## La₂Pd₉Sr (R3̄m, no. 166)
PET-MAD-S 1.6 (machine-learned potential) results
volume per atom: 19.3 Å3/atom

## Al₃Cr (I4/mmm, no. 139)
HISS results
remark: not the ground state
volume per atom: 15.3 Å3/atom